Crystal; Space group; System; Theory; Remark; Result
MgLaZn; P31m; Ni substituting for Zn (next to 6 La and 3 Mg), 1 in 9; MS0; -; density of states within about 0.4 eV of the Fermi level 0.825 states/eV per atom
Mo3TaGe7Si; Pm, No. 6; neutral Mo on the Ge site (MoGe) (next to 4 Ge, 3 Mo and 1 Ta), 24 atoms/cell; DFT-LDA; -; density of states within about 0.4 eV of the Fermi level 0.296 states/eV per atom
Ru2SrGeP; I4mm, No. 107; -; r²SCAN; -; density of states within about 0.4 eV of the Fermi level 0.429 states/eV per atom
AlGa4N2P3; Cm, No. 8; -; r²SCAN; -; density of states within about 0.4 eV of the Fermi level 0.046 states/eV per atom
SnTi3C; Cmcm, No. 63; neutral vacancy on the C sublattice (VC), 30 atoms/cell; GGA-PBEsol; -; density of states within about 0.4 eV of the Fermi level 0.793 states/eV per atom
CeNi2Si2; I4/mmm; neutral Ce vacancy, 25-atom cell; GGA-PBEsol; -; density of states within about 0.4 eV of the Fermi level 1.683 states/eV per atom
Sn6Ta6La; P6/mmm, No. 191; neutral vacancy on the Ta sublattice (VTa), 26 atoms/cell; GGA-PBEsol; -; density of states within about 0.4 eV of the Fermi level 0.521 states/eV per atom
GaZr4Sb; P4/mcc, No. 124; Al-for-Ga substitution (AlGa), 1 of 4 replaced; GGA-PBEsol; -; density of states within about 0.4 eV of the Fermi level 0.682 states/eV per atom
Ti3CrC4; R-3m; Mo substituting for Ti (site 2 of 2), 1 in 12; HSE; doubtful; "density of states within about 0.4 eV of the Fermi level 0.166 states/eV per atom; spin polarisation near the Fermi level 17.83 %; net spin moment of the cell 7.745 μB; largest spin moment on one atom 1.991 μB"
Hf2N; Pnnm, No. 58; neutral H in an interstitial position (H_i), 24 atoms/cell; r²SCAN; -; density of states within about 0.4 eV of the Fermi level 0.374 states/eV per atom
Al5MoTi2; P4/mmm, No. 123; -; TM; -; density of states within about 0.4 eV of the Fermi level 0.693 states/eV per atom
RuKO3; R-3m, No. 166; -; r²SCAN; -; density of states within about 0.4 eV of the Fermi level 0.374 states/eV per atom